Simulation summary

copper (Cu) in No. 225, Ag_Cu at the (111) intrinsic stacking fault / DFT-r2SCAN (remark: this method missed its lab check) / Δγ per 1% of sites (dilute random solution estimate): -0.6 mJ/m²
iridium (Ir) in No. 225, substitutional Cd solute on the Ir site at a coherent (111) twin boundary / DFT-r2SCAN (remark: this method missed its lab check) / Δγ per 1% of sites (dilute random solution estimate): -5.9 mJ/m²
platinum (Pt) in No. 225, Mo_Pt at the (111) intrinsic stacking fault / DFT-r2SCAN (remark: this method missed its lab check) / Δγ per 1% of sites (dilute random solution estimate): -6.1 mJ/m²